Calculated properties

At the SevenNet-l3i5 (machine-learned potential) level, neutral V_O (site 7 of 8) in Cd4Sn5GeO16 in P-1 (26-site supercell, all Δμ = 0 relative to the elemental phases) shows a defect formation enthalpy ΔHf of 4.0 eV.
According to MACE-MPA-0 (machine-learned potential), neutral V_Cu (site 1 of 4) in AgCu3In in P-1 (30-site supercell, all Δμ = 0 relative to the elemental phases) has a defect formation enthalpy ΔHf of 0.6 eV.
According to DFT (LDA), neutral V_P in B8 AlP (P-rich environment, 48 atoms per supercell) (remark: doubtful: it includes the strain energy of another functional's geometry) has a defect formation enthalpy ΔHf of 2.1 eV.
According to DFT-PBEsol, neutral Ru_Ta (next to 6 Ru and 8 Ta) in Ta2Ru in Cmcm (Ru-rich environment, 36 atoms per supercell) has a defect formation enthalpy ΔHf of 0.2 eV.
At the mBEEF level, a neutral Mo-on-Nb antisite (site 2 of 4) in Nb7Mo in P4/mmm (32-atom cell, Nb-rich) (remark: doubtful: it includes the strain energy of another functional's geometry) shows a defect formation enthalpy ΔHf of 0.1 eV.
According to DFT-HSE06, neutral N_i in PtAu in P4/nmm (Pt-rich environment, 36 atoms per supercell) (remark: doubtful: it includes the strain energy of another functional's geometry) has a defect formation enthalpy ΔHf of 3.0 eV.
At the GAM level, a neutral Fe vacancy (site 1 of 2) in ZnFePO5 in P-1 (32-atom cell, from the pure elements) (remark: doubtful: it includes the strain energy of another functional's geometry) shows a defect formation enthalpy ΔHf of 4.5 eV.
At the DFT-PBEsol level, neutral V_Ir in Ta2IrB2 in P4/mbm (30-site supercell, all Δμ = 0 relative to the elemental phases) shows a defect formation enthalpy ΔHf of 3.3 eV.
According to DFT-HSE06, neutral V_O (site 2 of 2) in BaSrW2O8 in I-4m2 (36-site supercell, all Δμ = 0 relative to the elemental phases) has a defect formation enthalpy ΔHf of 5.0 eV.
At the DFT-PBEsol level, a neutral Ti vacancy (6-fold site) in Ti10NiSnSb4 in C2 (32-atom cell, from the pure elements) shows a defect formation enthalpy ΔHf of 1.8 eV.
At the DFT-HSE06 level, neutral B_N in NaSr4B3N6 in Im-3m (28-site supercell, all Δμ = 0 relative to the elemental phases) (remark: doubtful: it includes the strain energy of another functional's geometry) shows a defect formation enthalpy ΔHf of 5.4 eV.
According to DFT-HSE06, a neutral Sn vacancy in Cs2SnSb2 in C2/c (30-atom cell, from the pure elements) has a defect formation enthalpy ΔHf of 2.4 eV.